Simulation summary

According to r2SCAN, AlB2-type magnesium diboride (remark: not checked against measurements) has a ħ²ω_p² (Drude, E ∥ a) of 52.9 eV² and a ħ²ω_p² (Drude, E ∥ c) of 45.8 eV². At the RPBE level, tetragonal LaPd2Si2 [I4/mmm] (remark: not checked against measurements) shows a ħ²ω_p² (Drude, E ∥ a) of 18.4 eV² and a ħ²ω_p² (Drude, E ∥ c) of 37.0 eV².